Simulation summary

At the HISS level, O vacancy near the amorphous Al2O3/amorphous SiO2 interface (5.2 Å into the amorphous Al2O3 from interface 1) (remark: one site in one model; a nearby site is lower; a lower state of another sort isn't counted; includes a wider rearrangement of the stack; a lower structure may be missing; the same calculation in HSE06 missed its lab check) shows an E(+2/0) − E_V, with E_V of amorphous Al2O3 of 4.97 eV.